Simulation summary

[r²SCAN] AgPdTiZr (P4mm): average Bader charge of Zr = 1.07 e, average Bader charge of Ti = 0.70 e, average Bader charge of Pd = -1.02 e, average Bader charge of Ag = -0.70 e
[r²SCAN] AsBiLa₂O₆ (Cmc2₁): average Bader charge of La = 2.18 e, average Bader charge of Bi = 1.86 e, average Bader charge of As = 1.69 e, average Bader charge of O = -1.32 e
[r2SCAN+rVV10] C₃N (Cmmm): average Bader charge of C = 0.00 e, average Bader charge of N = -0.01 e
[r2SCAN+rVV10] C₂₂H₂₆N₄O₂S₂ (P1̄): average Bader charge of C = 0.22 e, average Bader charge of H = 0.11 e, average Bader charge of O = -1.22 e, average Bader charge of N = -1.30 e, average Bader charge of S = -0.04 e
[r²SCAN] GdGeMn (Pnma): average Bader charge of Gd = 1.36 e, average Bader charge of Mn = 0.27 e, average Bader charge of Ge = -1.63 e
[r2SCAN+rVV10] Eu₂S₃Tl (P3̄m1): average Bader charge of Tl = 0.60 e, average Bader charge of Eu = 1.66 e, average Bader charge of S = -1.31 e
[r²SCAN] MnMoTa₄ (P4/mmm): average Bader charge of Ta = 0.32 e, average Bader charge of Mo = -0.60 e, average Bader charge of Mn = -0.69 e
[r²SCAN] C₂TaY₂ (C2/c): average Bader charge of Y = 1.60 e, average Bader charge of Ta = 1.04 e, average Bader charge of C = -2.12 e
[r²SCAN] Ag₃CuSc₂ (P4mm): average Bader charge of Sc = 1.57 e, average Bader charge of Cu = -0.68 e, average Bader charge of Ag = -0.82 e
[r2SCAN+rVV10] Se₂TeZr (P2₁/m): average Bader charge of Zr = 1.92 e, average Bader charge of Te = -0.18 e, average Bader charge of Se = -0.87 e
[r2SCAN+U+rVV10] Br₄H₂Mn (P1̄): average Bader charge of Mn = 1.36 e, average Bader charge of H = 0.23 e, average Bader charge of Br = -0.45 e
[r2SCAN+rVV10] C10H9ClO3 (P-1): average Bader charge of C = 0.22 e, average Bader charge of H = 0.21 e, average Bader charge of O = -1.24 e, average Bader charge of Cl = -0.31 e
[r2SCAN+rVV10] C₃₂H₂₄N₂O₂ (P1̄): average Bader charge of C = 0.11 e, average Bader charge of H = 0.05 e, average Bader charge of O = -1.15 e, average Bader charge of N = -1.28 e
[r²SCAN] Au₃Zr₄ (I4/mmm): average Bader charge of Au = -1.23 e
[r²SCAN] SrCaSn2 (P4/mmm): average Bader charge of Sr = 1.27 e, average Bader charge of Ca = 1.33 e, average Bader charge of Sn = -1.30 e
[r2SCAN+rVV10] C9H14BrCl3 (P-1): average Bader charge of C = 0.06 e, average Bader charge of H = 0.02 e, average Bader charge of Br = -0.22 e, average Bader charge of Cl = -0.20 e